Computed values

Calculations on interstitial F at the Si-terminated CoSi2(111)/Si-terminated 3C-SiC(111) coincidence interface (interfacial solute density of one atom per 1.10 nm², 9:13 surface cells in coincidence at 13.9°, SiC side strained by 1.5% and 1.5%) with RPBE (remark: not checked against measurements; an idealized interface, with no sites tried inside the SiC) yield a most negative segregation energy from an interstitial site in bulk CoSi2 (negative if segregation is favoured) of -2.77 eV.
Calculations on the germanium–rhenium neutral-atom pair in isolation (lowest electronic state found, head-on collision, vs. center-of-mass energy) with scalar-relativistic MP2 (remark: not checked against measurements; lacks spin-orbit coupling, which matters here) yield a r_min at 1 eV of 1.826 Å, a r_min at 3 eV of 1.741 Å and a r_min at 100 eV of 1.125 Å.
Calculations on the As–F complex (AsSi–FO) in α-quartz silicon(IV) oxide [P3_221, no. 154] (charge -1, spin 1/2, about C1 symmetry, nucleus: O with 1 Si at 1.60 Å and 1 As at 1.83 Å, 1.83 Å from the atom with the most spin) with DD-PBE0 on HSE06 geometries (remark: this charge is never the stable one) yield an isotropic ¹⁷O hyperfine constant A_iso of -5.29 MHz, an anisotropic ¹⁷O hyperfine coupling constant b (A∥ = a + 2b) of -6.88 MHz, an electric quadrupole interaction constant eQV_zz/h of O-17 of -6.70 MHz and a Voronoi spin population of the atom of 0.044 electrons.
With CCSD(T)//ωB97X-D3(BJ), we obtain for the reaction InFCl(g) + e⁻ → InF⁺(g) + Cl(g) + 2e⁻ (remark: not checked against measurements) a thermodynamic energy threshold E_thr at 0 K of 11.71 eV.